Simulation summary

With r2SCAN, we obtain for arsenic on the tellurium site (site 2 of 2) in ordered CdS0.25Te0.75 (#38) (1 out of 12) a ΔE_sub of 1.6 eV.
With PET-OMat-S (machine-learned potential), we obtain for CuCo (#51) a mean atomic volume of 11 Å3/atom.